DFT results

transition-state theory on optB88-vdW//r²SCAN+rVV10 (no better than guessing on published processes) gives the initial uptake of AsH3 with no inhibitor on bare Si(100) in the p(2×2) buckled-dimer reconstruction relative to OH-terminated amorphous HfO2 (6.7 groups/nm²) (precursor at 10 Pa) (remark: r2SCAN+rVV10 missed its lab check on sticking probabilities; first steps on ideal surfaces, not a film's selectivity; one patch of a glass that a learned potential made; the limits are for a further step that takes 1 s or no time; this approach missed its lab check on selectivity; uptake on HfO2 may be too low) a lower limit of log10 of the uptake rate on bare Si over that on HfO2 (400 °C) of 4.9, a lower limit of log10 of the uptake rate on bare Si over that on HfO2 (500 °C) of 2.6, a lower limit of log10 of the uptake rate on bare Si over that on HfO2 (600 °C) of 0.9, a upper limit of log10 of the uptake rate on bare Si over that on HfO2 (400 °C) of 15.4, a upper limit of log10 of the uptake rate on bare Si over that on HfO2 (500 °C) of 14.5 and a upper limit of log10 of the uptake rate on bare Si over that on HfO2 (600 °C) of 13.0. one-shot HSE06 on r²SCAN+rVV10 orbitals and geometries predicts that a substrate-free HfO2 film 8 cation layers thick, cut parallel to the (110) plane of the monoclinic P21/c crystal (with 2 × (O replaced by 2 F) on each face per 38 Å² cell) (remark: not checked against measurements) has a surface energy (mean of both faces, relative to the crystal and free HF and H2O at 0 K) of -0.3 J/m2, an energy relative to the bulk monoclinic (P21/c) phase and free HF and H2O at 0 K of -98.8 meV per cation, an energy change from the bare film (per O replaced by 2 F, taking up HF and giving off H2O, negative if favorable) of -2.187 eV and a change in ionisation energy from the bare film (from the bulk band edge, mean of both faces) of 3.64 eV. HSE gives C-substituted O site in an a-Al2O3 layer stack contacted by TiN(001) electrodes (2.1 Å from the electrode's outer plane at interface 1, at a site bonded to 3 Al + 1 Ti, 8.6×10¹³ per cm²) (remark: one site in one model) a number of Bader electrons that the electrode gains from the defect of -0.85 and a Bader charge of the C atom of -2.48 e. r²SCAN+rVV10 gives In cluster with 2 atoms on Ta(110) (lowest form found, unreacted with the surface) (remark: this method missed its lab check) a binding energy per atom against isolated adatoms (positive if bound) of 0.09 eV, an energy to detach one atom as an isolated adatom of 0.17 eV and a binding energy per atom against free atoms (positive if bound) of 3.26 eV. ωB97X-D3(BJ) predicts that gaseous GeMe2Br2 (name: dibromodimethylgermane) has a zero-point energy of 2.073 eV. LAK predicts that BaBi3 in Pm-3m (r2SCAN structure) (remark: without dispersion, so weakly bound layers or chains may lie too far apart; the lattice has imaginary phonons at 295 K in one or more functionals) has a mean Fermi velocity of 10.6 ×10⁵ m/s. r²SCAN predicts that interstitial H in amorphous In-Zn oxide (In:Zn = 1:2) (charge -1, with H bonded to Zn at 1.63 Å, Zn at 1.71 Å, and 2.50 Å from the nearest O) (remark: a learned potential made the glass; this method's wavenumbers just missed their lab check) has a highest harmonic wavenumber of H of 1501 cm-1 and a Bader charge of H of -0.41 e. rev-vdW-DF2 predicts that CH3CH2CH3(a) → CH3CH2CH2(a) + H(a) on the Al-terminated (110) face of Al3Ti (remark: not checked against measurements) has a reaction energy (each species adsorbed separately) of 0.53 eV.